DFT results

Hg7 Mg1 S2 Te6 [Pm] | r2SCAN (remark: doubtful: the cell and its end members may not have kept one structure) | energy of mixing from Mg4STe3 and Hg4STe3 in the R3m structure -26.69 meV/atom